DFT results

Y$_{4}$Sn$_{5}$Ge in C2/m; PET-MAD-S 1.6 (machine-learned potential); shear modulus (Hill average) 37.40 GPa; Young's modulus (Hill average) 93.36 GPa; Poisson's ratio (Hill average) 0.248; longitudinal speed of sound in a polycrystal 4.171 km/s; transverse speed of sound in a polycrystal 2.414 km/s; elastic Debye temperature 267.8 K
Ba$_{3}$SiO in Pm$\bar{3}$m; MACE-MPA-0 (machine-learned potential); shear modulus (Hill average) 22.74 GPa; Young's modulus (Hill average) 58.30 GPa; elastic constant C11 86.51 GPa; elastic constant C12 23.47 GPa; elastic constant C44 18.24 GPa; Poisson's ratio (Hill average) 0.282
C$_{3}$H$_{5}$ClN$_{2}$Se in P2$_{1}$/c; rVV10; shear modulus (Hill average) 2.85 GPa; Young's modulus (Hill average) 7.90 GPa; Poisson's ratio (Hill average) 0.386
V$_{2}$Au$_{3}$ in I4/mmm; PET-MAD-S 1.6 (machine-learned potential); shear modulus (Hill average) 56.17 GPa; Young's modulus (Hill average) 150.8 GPa; elastic constant C11 259.5 GPa; elastic constant C12 101.6 GPa; elastic constant C13 127.5 GPa; elastic constant C33 202.2 GPa